DFT results

## RuScSi [Pnma], J ∥ [100] on (010), single crystal, Fuchs-Sondheimer-type diffuse surfaces with p = 0
r²SCAN + a Boltzmann size-effect model results
remark: not checked against measurements; its bulk resistivity comes from a calculation that missed its lab check
square-wire resistivity at 295 K (5 nm wide): 186 μΩ cm
square-wire resistivity at 295 K (10 nm wide): 158 μΩ cm
square-wire resistivity at 295 K (20 nm wide): 144 μΩ cm

## Si2N2O [Cmc21], C on N's site next to P on Si's site, charge 0, atom: C with 1 P at 1.65 Å and 2 Si at 1.78 Å, part of the defect
HSE06 ΔSCF on r²SCAN geometries results
remark: such values missed their lab check
core-level C 1s binding-energy shift (relative to C on N's site at charge -1): 1.76 eV

## the gas-phase reaction P(NiPr2)3 → P(NHiPr)(NiPr2)2 + propene
ωB97M(2)//PBE0-D3(BJ) results
remark: not checked against measurements
reaction enthalpy at 298 K: 40.1 kJ/mol

## bcc Fe, substitutional Zr dopant
DFT (PBEsol) results
local moment on the solute: -0.3 μB
change in the total moment from the defect: -3.6 μB

## the reaction H2* + Cl* → HCl* + H* on Si-terminated CoSi2(111)
harmonic transition-state theory on r²SCAN+rVV10//rev-vdW-DF2 results
remark: the same calculation in rev-vdW-DF2 missed its lab check on barriers
log10 of the forward rate constant in s⁻¹ (200 °C, per site at unit coverages): -2.0
log10 of the forward rate constant in s⁻¹ (300 °C, per site at unit coverages): 0.0
log10 of the forward rate constant in s⁻¹ (400 °C, per site at unit coverages): 1.4
log10 of the backward rate constant in s⁻¹ (300 °C, per site at unit coverages): 5.8

## MgO [Fm-3m], interstitial Mn
r²SCAN with HSE06 band edges results
remark: a lower state may be missing; less sure for a partly filled d or f shell; the host's gap may be too narrow
transition level above valence band (+2/+1): 3.19 eV
transition level below conduction band (+2/+1): 3.35 eV
transition level above valence band (+1/0): 5.58 eV
transition level below conduction band (+1/0): 0.96 eV

## freestanding HfO2 membrane with (001) faces and 6 cation layers, derived from the tetragonal P42/nmc polymorph, planes indexed using lattice constants 3.6, 3.6, 5.2 Å, after adsorption of 2 NH3 on each face of the 25 Å² cell
r²SCAN+rVV10 results
remark: not checked against measurements; it may have no barrier to the lower form; only metastable
surface stress along the cell's 5.04 Å edge (positive if tensile): -0.66 N/m
surface stress perpendicular to the cell's 5.04 Å edge (positive if tensile): -0.65 N/m
magnitude of the shear surface stress along the cell's 5.04 Å edge: 4.52 N/m

## the reaction 9 Cu(P(CH3)3)Cp(g) + 13 Al(CH3)3(g) → Cu9Al4(s) + 9 AlCp(g) + 9 P(CH3)3(g) + 39 CH3(g)
optB88-vdW//rev-vdW-DF2 results
remark: this method missed its lab check, putting depositions too far uphill
electronic reaction energy: 69.79 eV
reaction free energy with each gas at 1 bar (200 °C): 44.14 eV
reaction free energy with each gas at 1 bar (300 °C): 39.63 eV
reaction free energy with each gas at 1 bar (400 °C): 35.19 eV

## amorphous SiO2 (OH/Si = 1/6, modeled as Si36O75H6), reaction Si-O + HCl → Si-Cl + H-O of one molecule with one Si-O bond, at one 1.61 Å bond picked for a low product, with the attacked Si bonded to 4 O, and the leaving O to 2 Si at an angle of 141° to the bond, before the molecule comes
r²SCAN+rVV10 results
remark: the glass is a bond-switching model
Bader charge of the attacked Si: 3.27 e
Bader charge of the leaving O: -1.64 e

## SiCl4 adsorbed on fluorinated monoclinic ZrO2(001), with 7.5 bridging F per nm², coverage 0.93 per nm², intact
r²SCAN+rVV10 results
remark: not checked against measurements; at best metastable, as a reacted form is lower in r2SCAN+rVV10
adsorption energy (negative if bound): -0.55 eV

## Mo(CO)4 surface species on an MoSi2(112) slab (tetragonal, Si-terminated)
rev-vdW-DF2 results
remark: some starts fell apart, so it may be short-lived
longest C-O bond length within the adsorbate: 1.39 Å

## gas-phase reaction GeCpCl3 → GeCl3 + Cp
a collision-limit estimate on CCSD(T)//PBE0-D3(BJ) results
remark: not checked against measurements
log10 of an upper bound on the high-pressure rate constant in s⁻¹ (200 °C): -9.6
log10 of an upper bound on the high-pressure rate constant in s⁻¹ (300 °C): -4.5
log10 of an upper bound on the high-pressure rate constant in s⁻¹ (400 °C): -0.8

## OH-terminated SiO2(101) (α-cristobalite, single silanols, 4.9 OH nm⁻²), etch step (*O)3GeF + HF(g) → (*O)2GeF2 + *OH (HF breaking the Ge-O back bond; Ge in place of the reacting Si atom), supercell cross-section 1.63 nm²
r²SCAN+rVV10 results
change in the cell's outward dipole (with the products adsorbed, from the surface before the step): -0.09 e Å

## 4H-CSi, B-on-Si substitution neighboring a F-on-C substitution, 4H polytype, charge +2, Cs symmetry, atom: the defect's B, with 3 C as neighbours
DFT (r2SCAN) results
single-atom (Einstein) wavenumber (stiffest axis, with all other atoms held): 761 cm-1
single-atom (Einstein) wavenumber (middle axis, with all other atoms held): 749 cm-1
single-atom (Einstein) wavenumber (softest axis, with all other atoms held): 639 cm-1

## β-Si3N4(0001) with mixed NH2 (6.0 per nm²) and NH (6.0 per nm²) termination, reaction N-H* + MoCl5 → N-MoCl4* + HCl (first ligand exchange), periodic surface cell, 1.50 nm²
HSE06-D3(BJ)//r²SCAN+rVV10 results
remark: r2SCAN+rVV10 missed its lab check on barriers; a lower path may exist
activation barrier (from the adsorbed state): 0.19 eV
transition-state energy (relative to the separated reactants): -1.34 eV
reverse barrier (from an intermediate): 0.35 eV

## amorphous phase of In-Ga-Zn-O with 2:1:3 cation stoichiometry, O atom (neighbours Zn at 1.94 Å (which has 4 O), In at 2.04 Å (5 O), In at 2.05 Å (5 O); 3.08 Å from the defect) at an O vacancy (charge 0; the missing O was bonded to 2 In and 1 Zn; nearest metals Zn at 1.7 Å, In at 1.9 Å, In at 2.1 Å, In at 3.3 Å and Zn at 3.5 Å)
HSE06 ΔSCF on r²SCAN geometries results
remark: not checked against measurements; a learned potential made the glass; it may ionize in a larger cell
core-level O 1s binding-energy shift (relative to its element's mean in the defect-free film): -1.14 eV

## gas-phase DI channel e⁻ + RuO(OH) → 2e⁻ + Ru(OH)⁺ + O
B2GP-PLYP-D3(BJ)//ωB97X-D3(BJ) results
remark: not checked against measurements; a ground state's spin is unsure
thermochemical threshold energy at 0 K: 13.16 eV

## Si2Ti [Fddd], 0.2 at% Si above stoichiometry, a = short axis, b = intermediate axis, c = long axis
RPBE + dilute-defect thermodynamics results
remark: the same calculation in r2SCAN missed its lab check on diffusion in compounds
effective activation energy at 300 °C of diffusion by the Si vacancy, formation plus migration (along b): 3.69 eV
effective activation energy at 300 °C of diffusion by the Ti vacancy, formation plus migration (along b): 4.00 eV
effective activation energy at 300 °C of diffusion by the Si interstitial, formation plus migration (along b): 1.70 eV
effective activation energy at 300 °C of diffusion by the Ti interstitial, formation plus migration (along b): 6.62 eV

## amorphous In-Ga-Zn oxide (In:Ga:Zn = 2:1:2), Ga atom (bonded to 4 O at 1.84 to 1.97 Å), defect-free, quenched sample 3
LAK on r²SCAN geometries results
remark: such values missed their lab check; a learned potential made the glass
quadrupole coupling C_Q of ⁷¹Ga: 28.0 MHz

## polar orthorhombic (Pca21) HfO2 with Ba on 3.12% of the cation sites and compensating vacancies on 1.56% of the O sites, (001) film at -3% biaxial strain, one quasi-random Hf31BaO63 cell, uniform polarization reversal through the tetragonal structure
DFT (PBEsol) results
remark: not checked against measurements
switching barrier: 98.3 meV per formula unit
energy of the reversed state relative to the start, with the dopants left in place: 58.4 meV per formula unit
spontaneous polarization (half the charge switched along c): 56.9 μC/cm²

## K adatom on a free-standing h-BN monolayer with a 21.8° 5-7 grain boundary with B-B bonds
RPBE on r²SCAN+rVV10 geometries results
remark: the same calculation in r2SCAN+rVV10 missed its lab check
binding energy (at its deepest site, against the free atom, positive if bound): 0.20 eV
energy relative to the free atom (at the transition state for passing through): 7.92 eV
energy relative to an adatom on the pristine sheet (at its deepest site): -0.28 eV
energy relative to an adatom on the pristine sheet (at the transition state for passing through): 7.84 eV

## MoO2F* → MoO2* + F* on Mo(110) already carrying 10.7 × 10¹⁴ O adatoms/cm², cell cross-section 1.12 nm^2
rev-vdW-DF2 results
remark: this method missed its lab check on clean surfaces' barriers; the layer has a lower arrangement that the search missed; the barrier may be too high, as the path starts above the reactants' lowest state; the surface itself rearranges; the layer rearranges into a higher form than its reference, and a lower one may exist
energy of the transition state less that on the clean surface, both relative to the gas: 2.84 eV

## AlMe2Cl adsorbed on bare monoclinic WO3(001), coverage 0.92 per nm², intact
r²SCAN+rVV10 results
remark: not checked against measurements; counts from the monomer, though the vapour can be largely dimers; at best metastable, as a reacted form is lower in r2SCAN+rVV10
adsorption energy (negative if bound): -1.79 eV

## Hf(HCl)NCl3 adsorbed on Hf/N-terminated HfN(100)
rev-vdW-DF2 results
remark: this method missed its lab check; the program warned about an electronic state
formation energy (against Hf(s), HCl(g), NH3(g) and H2(g)): -8.76 eV